Calculated properties

| Crystal | Symmetry | Case | Method | Lattice constant a [Å] | Lattice constant b [Å] | Lattice constant c [Å] | Density [g/cm³] | Mean distance to the nearest neighbour [Å] | Shortest distance from Si to its first shell of neighbours [Å] | measured |
|---|---|---|---|---|---|---|---|---|---|---|
| Cu<sub>2</sub>SiS<sub>3</sub> | Imm2 | -2.25% (010) biaxial strain | hybrid DFT (HSE06) | 3.541 | 11.18 | 5.244 | 4.021 | 2.171 | 2.081 | unstrained Cu2SiS3 (hexagonal (wurtzite), P63mc): density = 3.81 g/cm³ (experimental, not X-ray) |